First-principles data

[r2SCAN meta-GGA] NdAg2Si2 (I4/mmm): plasma energy ħω_p = 4.4 eV, ⟨v_F²⟩^(1/2) = 0.82 ×10⁶ m/s, DOS at E_F summed over both spin channels = 0.21 per eV per atom, dimensionless electron–phonon coupling (EPC) strength λ = 0.22, transport EPC parameter = 0.22, energy below which phonons contribute 50% of the transport coupling constant λ_tr = 14 meV
[r2SCAN meta-GGA] tetragonal Pd2CuZn3 (No. 123): ħω_p,a = 7.0 eV, plasma frequency ω_p along c = 7.4 eV
[r2SCAN meta-GGA] CaMg2Au (Cmcm): plasma energy ħω_p = 4.7 eV, ⟨v_F²⟩^(1/2) = 0.66 ×10⁶ m/s, DOS at E_F summed over both spin channels = 0.46 per eV per atom, dimensionless electron–phonon coupling (EPC) strength λ = 0.25, transport EPC parameter = 0.25, energy below which phonons contribute 50% of the transport coupling constant λ_tr = 16 meV
[r2SCAN meta-GGA] hexagonal MgNb3S6 (No. 182): ħω_p,a = 2.8 eV, plasma frequency ω_p along c = 1.5 eV
[r2SCAN meta-GGA] hexagonal ThCu2 (No. 191): ħω_p,a = 5.1 eV, plasma frequency ω_p along c = 4.0 eV
[r2SCAN meta-GGA] hexagonal YPtP (No. 187): ħω_p,a = 4.3 eV, plasma frequency ω_p along c = 4.2 eV
[r2SCAN meta-GGA] hexagonal TiS (No. 194): ħω_p,a = 3.4 eV, plasma frequency ω_p along c = 3.4 eV
[PBEsol with spin–orbit coupling] hexagonal Y3PdPt2In3 (No. 189): plasma energy ħω_p = 3.6 eV, ⟨v_F²⟩^(1/2) = 0.39 ×10⁶ m/s, DOS at E_F summed over both spin channels = 0.67 per eV per atom, dimensionless electron–phonon coupling (EPC) strength λ = 0.42, transport EPC parameter = 0.46, energy below which phonons contribute 50% of the transport coupling constant λ_tr = 13 meV